Computed values

SnZnTe$_{2}$ (P6$_{3}$mc), atomically thin sheet, 2-layer stack by optB86b-vdW (remark: doubtful) → E$_{vac}$ − E$_{VBM}$ 5.8 eV
MgBi$_{2}$O$_{6}$ (001) (P4$_{2}$/mnm), 9.8 Å thick film by DFT (r2SCAN) → E$_{vac}$ − E$_{VBM}$ 7.1 eV
CuSbS2 (C2/c), (110) surface, 14.7 Å film by SOGGA → E$_{vac}$ − E$_{VBM}$ 4.6 eV [experimental value: CuSbS2 (phase not stated): ionisation energy 4.98 eV (surface cleaned in vacuo, thermally treated, XPS)]
Re$_{2}$SSe$_{3}$ (P$\bar{1}$), atomically thin sheet, 3-layer stack by rVV10 → E$_{vac}$ − E$_{VBM}$ 5.4 eV
Cu2ZnSiO4 (C2/m), (010) surface, 5.6 Å film by DFT (r2SCAN) → E$_{vac}$ − E$_{VBM}$ 5.2 eV
SrMnTeO$_{6}$ (11$\bar{2}$0) (P312), 7.6 Å thick film by BEEF-vdW → E$_{vac}$ − E$_{VBM}$ 6.0 eV
NaGeP (10$\bar{1}$0) (P6$_{3}$mc), 12.5 Å thick film by DFT (PBEsol) → E$_{vac}$ − E$_{VBM}$ 3.9 eV
CaPuO4 (R-3m), (11-20) surface, 7.7 Å film by PBEsol+U → E$_{vac}$ − E$_{VBM}$ 4.9 eV
SbSeCl (P3m1), atomically thin sheet, 2-layer stack by rVV10 (remark: doubtful) → E$_{vac}$ − E$_{VBM}$ 5.3 eV
BiCoO$_{3}$ (100) (Pnma), 10.9 Å thick film by r²SCAN+rVV10 → E$_{vac}$ − E$_{VBM}$ 5.1 eV
Cs$_{2}$KIrF$_{6}$ (110) (Fm$\bar{3}$m), 12.8 Å thick film by WC → E$_{vac}$ − E$_{VBM}$ 3.6 eV
(11-20) Sr2AuN surface (R3m), 3.8 Å film by DFT (PBEsol) → E$_{vac}$ − E$_{VBM}$ 2.7 eV
ScNaGe2O6 pyroxene(001) surface, 10.7 Å film by HISS → E$_{vac}$ − E$_{VBM}$ 7.6 eV
Bi$_{2}$Se$_{3}$ (100) (P2$_{1}$/m), 21.7 Å thick film by DFT (PBEsol) → E$_{vac}$ − E$_{VBM}$ 5.5 eV
GeSi$_{2}$O$_{6}$ (010) (C2/c), 11.1 Å thick film by HISS → E$_{vac}$ − E$_{VBM}$ 8.2 eV
Pb3TeO4I2 (Amm2), (010) surface, 8.6 Å film by r²SCAN+rVV10 → E$_{vac}$ − E$_{VBM}$ 6.2 eV
BaBiS$_{2}$F (101) (P4/nmm), 11.8 Å thick film by DFT (r2SCAN) → E$_{vac}$ − E$_{VBM}$ 4.1 eV
CuH (11$\bar{2}$0) (P6$_{3}$mc), 7.1 Å thick film by rSCAN → E$_{vac}$ − E$_{VBM}$ 4.7 eV
Li2IrCl6 (R-3), sheet, 2 layers by hybrid DFT (HSE06) → E$_{vac}$ − E$_{VBM}$ 7.9 eV
Pb2CdS3 (Immm), (001) surface, 18.2 Å film by HSEsol → E$_{vac}$ − E$_{VBM}$ 4.7 eV
tolovkite (IrSbS) (P213), (001) surface, 12.1 Å film by DFT (r2SCAN) → E$_{vac}$ − E$_{VBM}$ 5.1 eV
Ti$_{2}$GeO$_{6}$ (110) (C2/c), 7.7 Å thick film by hybrid DFT (HSE06) → E$_{vac}$ − E$_{VBM}$ 9.1 eV
Pb5STe4 (C2/m), (100) surface, 12.9 Å film by GAM → E$_{vac}$ − E$_{VBM}$ 4.8 eV
BaCaZnP$_{2}$ (100) (Cmc2$_{1}$), 8.3 Å thick film by DFT (PBEsol) → E$_{vac}$ − E$_{VBM}$ 3.5 eV